Simulation summary

With r²SCAN+U, we obtain for Cr(BF4)2 (space group C2/c) a vibrational free energy at 50 K of 83 meV atom⁻¹, a vibrational free energy at 100 K of 80 meV atom⁻¹, a vibrational free energy at 200 K of 69 meV atom⁻¹, a vibrational free energy at 298 K of 51 meV atom⁻¹, a vibrational free energy at 600 K of -36 meV atom⁻¹ and a vibrational free energy at 1000 K of -205 meV atom⁻¹.
With r²SCAN, we obtain for As₂BaO₈Ru (space group P3̄) a vibrational free energy at 50 K of 70 meV atom⁻¹, a vibrational free energy at 100 K of 68 meV atom⁻¹, a vibrational free energy at 200 K of 56 meV atom⁻¹, a vibrational free energy at 298 K of 37 meV atom⁻¹, a vibrational free energy at 600 K of -55 meV atom⁻¹ and a vibrational free energy at 1000 K of -232 meV atom⁻¹.
With r²SCAN, we obtain for Cu₂Yb (space group Imma) a vibrational free energy at 50 K of 21 meV atom⁻¹, a vibrational free energy at 100 K of 15 meV atom⁻¹, a vibrational free energy at 200 K of -10 meV atom⁻¹, a vibrational free energy at 298 K of -47 meV atom⁻¹, a vibrational free energy at 600 K of -206 meV atom⁻¹ and a vibrational free energy at 1000 K of -475 meV atom⁻¹.
With r²SCAN, we obtain for Cu₂HgIn₂S₅ (space group Cm) a vibrational free energy at 50 K of 32 meV atom⁻¹, a vibrational free energy at 100 K of 27 meV atom⁻¹, a vibrational free energy at 200 K of 5 meV atom⁻¹, a vibrational free energy at 298 K of -27 meV atom⁻¹, a vibrational free energy at 600 K of -168 meV atom⁻¹ and a vibrational free energy at 1000 K of -413 meV atom⁻¹.